First-principles data

[DFT (PBE)] Ir3Lu in Pm-3m: volumetric mass density = 19.24 g/cm³, crystal binding energy relative to isolated atoms = 7.01 eV atom⁻¹, electronic density of states at the Fermi level N(EF) = 1.22 per eV per atom